Calculated properties

| formula | system | method | mean separation of the defect's sulfur atom from 3 neighbouring indium atoms [angstrom] |
|---|---|---|---|
| bixbyite In2O3 | S substitutional on O (S_{O}), charge 0, C1 symmetry | RPBE at r²SCAN's lattice | 2.399 |